| Formula | System | Functional | Remark | log10 of the site-normalized net reaction rate in s⁻¹ at 250 °C, with competing channels neglected | log10 of the site-normalized net reaction rate in s⁻¹ at 400 °C, with competing channels neglected | log10 of the site-normalized net reaction rate in s⁻¹ at 550 °C, with competing channels neglected |
|---|---|---|---|---|---|---|
| amorphous SiO$_{2}$ with 4.1 OH/nm² | reaction O-H* + MoO2Cl2 → O-MoO2Cl* + HCl at a full inhibitor layer of dichlorodimethylsilane (bound by SiMe2Cl2 + H* → SiC2H6Cl* + HCl; 2.8 per nm²), less one molecule per cell,, cell footprint 1.45 nm², gas pressure set to 10 Pa | transition-state theory on r2SCAN+rVV10 | not checked against measurements; one patch of a glass that a learned potential made; the slab has a lower form; with estimated vibrations | -2.3 | -1.9 | -1.6 |